Crystal  Symmetry  Theory  ΔH$_f$ [eV per atom]
CsSrCl3  P213  r2SCAN  -2.6
SrCaOs4As4  Cmmm  r2SCAN  -0.4
Mn$_2$N$_4$PZn  I$\bar{4}$2m  r2SCAN  -0.5
HNiO$_4$Os  Pc  r2SCAN+U  -1.2
RuOF3  C2  r2SCAN  -1.7
Hf$_2$IrTc  Fm$\bar{3}$m  r2SCAN  -0.9
potassium fluorozirconate (K$_2$ZrF$_6$)  C2/c  PBE  -3.4
CaCuSr  P$\bar{6}$2m  r2SCAN  0.0
Ca2ZnSi3  P6/mmm  r2SCAN  -0.5
F$_7$LiMn$_2$  C2/c  r2SCAN+U  -2.9
KP$_2$Pd$_4$  Cmmm  r2SCAN+rVV10  -0.5
KPdRhF6  P4mm  r2SCAN  -1.9
ordered CsMg$_{0.5}$Hg$_{0.5}$F$_3$  R$\bar{3}$m  HSEsol  -2.7
Na4TiO4  P-1  r2SCAN  -2.3
CeCs$_2$CuF$_6$  Fm$\bar{3}$m  r2SCAN+U  -3.1
potassium aurate (KAuO$_2$)  Cmcm  r2SCAN+rVV10  -0.9
BaS$_2$Sn  Cc  r2SCAN+rVV10  -1.5
Cl$_2$FeO  P1  r2SCAN+U  -1.1
Mn2V4O13  C2/m  r2SCAN+U  -2.1
NiInF6  P-1  r2SCAN+U  -2.3
Cl$_4$MnZn  Fdd2  r2SCAN+U  -1.4
F$_7$LiY$_2$  P4/mbm  PBE  -3.9
AgF$_4$Tl  I4/mcm  r2SCAN  -1.7
Fe$_2$GaGeN$_4$  I$\bar{4}$  r2SCAN  -0.2
Y2O2(TeO3)  P21  PBE  -2.6
Cu$_5$LiSi$_2$  P4/mmm  r2SCAN  -0.1
Li2MnBeP2  P4/nmm  r2SCAN+rVV10  -0.7
CaLiSb  P6$_3$mc  r2SCAN  -1.1
tin triphosphide (SnP$_3$)  R$\bar{3}$m  r2SCAN  0.0
HfMn$_3$PdRh$_3$  R$\bar{3}$m  r2SCAN  -0.6
IrPtRh  P3m1  r2SCAN  0.0
B$_4$CrV  R$\bar{3}$m  r2SCAN  -0.6